Simulation summary

formula, space group, theory, density of states within about 0.4 eV of the Fermi level [states/eV per atom], highest zone-centre vibration of the computed cell [cm⁻¹], largest spin moment on one atom [μB]
Al3MnOs2, Cmmm, r2SCAN meta-GGA, 0.276, 387.7, 3.464